Simulation summary

Formula	System	Method	Remark	Standard free energy change ΔG° at 25 °C [kJ/mol]
the aqueous conversion of [Al(NO3)(OH)(H2O)4]⁺ (octahedral, singlet, ligand bound by 1 O) to [Al(NO3)(OH)(H2O)3]⁺ (octahedral, singlet, ligand bound by 2 O)	balanced by liquid water; ligand, in any protonation state: nitrate	ωB97M-V/SMD//B3LYP-D4 with no outer waters	not checked against measurements	8.2
aqueous conversion of [BiCl(H2O)7]²⁺ (dodecahedral, singlet) to [BiCl(H2O)5]²⁺ (pentagonal pyramidal, singlet)	any H2O consumed or released counted as liquid water	r²SCAN-D4/SMD//B3LYP-D4 with no outer waters	not checked against measurements	15.6